We ran HSE06 ΔSCF on r2SCAN+rVV10 geometries on a surface Si atom (bonded to H and 2 Si, and to S of the adsorbate; 0.3 Å above the adsorbate-free surface's top heavy atom) beside adsorbed atomic S on Si(111), with one H on each top Si atom (coverage 0.87 per nm²) (remark: its lab check passed, but had no case like this; at best metastable, as a reacted form is lower; a bond of the surface opens) and found that its Si 2p3/2 core-level binding energy (CLBE, from the surface's pre-adsorption vacuum level, aligned to one measured peak) is 104.51 eV and its binding energy offset of the silicon 2p3/2 photoemission peak from the substrate's own peak is 0.45 eV. When a Si atom (in C8H21N2Si; bonded to H and 2 N, and to O and Cu of the surface) of reacted SiH2(NEt2)2 (split into C8H21N2Si (on Cu and O) and H (on Cu)) on bare Cu2O(111) surface (surface coverage 0.81 nm⁻²) is calculated with PBEsol ΔSCF on r2SCAN+rVV10 geometries (remark: its lab check passed, but had no case like this; another termination may be more stable; the surface is metastable, as it has a lower form; includes a rearrangement of the slab; other products may be lower), the Si 2p3/2 core-level binding energy (CLBE, from the surface's pre-adsorption vacuum level, aligned to one measured peak) is 106.72 eV. We ran PBEsol ΔSCF on r2SCAN+rVV10 geometries on a surface Si atom (bonded to 2 Si and Ge, and to S of the adsorbate; 0.7 Å below the adsorbate-free surface's top heavy atom) beside intact adsorbed EtSH on uncovered (100) face of Si0.5Ge0.5, reconstructed into asymmetric dimers with primitive (2×2) periodicity (surface coverage 0.82 nm⁻²) (remark: its lab check passed, but had no case like this; one random arrangement of the alloy) and found that its Si 2p3/2 core-level binding energy (CLBE, from the surface's pre-adsorption vacuum level, aligned to one measured peak) is 104.74 eV and its binding energy offset of the silicon 2p3/2 photoemission peak from the substrate's own peak is 0.45 eV. We ran PBEsol ΔSCF on r2SCAN+rVV10 geometries on a Si atom (in H7NSi3; bonded to 3 H and N) of reacted trisilylamine (split into H8NSi3 (on Hf and O) and H (on Hf)) on clean m-HfO2(001) (surface coverage 0.95 nm⁻²) (remark: its lab check passed, but had no case like this; the surface is metastable, as it has a lower form; other products may be lower) and found that its Si 2p3/2 core-level binding energy (CLBE, from the surface's pre-adsorption vacuum level, aligned to one measured peak) is 106.33 eV. We ran PBEsol ΔSCF on r2SCAN+rVV10 geometries on a surface Si atom (bonded to 3 O, and to S of the adsorbate; 1.0 Å below the adsorbate-free surface's top heavy atom) beside reacted atomic S (turned into HOS (with OH from the slab, on Si)) on α-quartz SiO2(0001) with 9.7 geminal silanols per nm² (coverage 0.70 per nm²) (remark: its lab check passed, but had no case like this; other products may be lower) and found that its Si 2p3/2 core-level binding energy (CLBE, from the surface's pre-adsorption vacuum level, aligned to one measured peak) is 108.02 eV and its binding energy offset of the silicon 2p3/2 photoemission peak from the substrate's own peak is -0.41 eV. We ran r2SCAN ΔSCF on r2SCAN+rVV10 geometries on a Si atom (bonded to 2 H and 2 N, and to N of the surface) of intact adsorbed SiH2(NHtBu)2 on clean β-Si3N4(0001) surface (surface coverage 0.67 nm⁻²) (remark: its lab check passed, but had no case like this; the surface is metastable, as it has a lower form; partly dissociated, with a bond stretched by over 18%; at best metastable, as a reacted form is lower) and found that its Si 2p3/2 core-level binding energy (CLBE, from the surface's pre-adsorption vacuum level, aligned to one measured peak) is 106.69 eV, its binding energy offset of the silicon 2p3/2 photoemission peak from the substrate's own peak is -0.12 eV, its initial-state Si 2p3/2 chemical shift referenced to the substrate signal is -0.21 eV and its screening component of the substrate-referenced silicon 2p3/2 binding-energy shift is 0.09 eV.